Computed values

MgHfAuZn in F-43m was studied in r2SCAN, where its density of electronic states at εF equals 0.36 per eV per atom.

Within r2SCAN, MgPtSn2 in P21/m is found to have a density of electronic states at εF of 0.29 per eV per atom.